Simulation summary

SiH3 adsorbed on Mo(321) precovered with 7.2 Br per nm², 1.11 nm² cell; rev-vdW-DF2 (remark: an adsorbed state may be short-lived); shortest bond from adsorbate Si to surface Mo 2.55 Å; shortest bond from adsorbate H to surface Mo 1.84 Å; longest Si-H bond length within the adsorbate 1.73 Å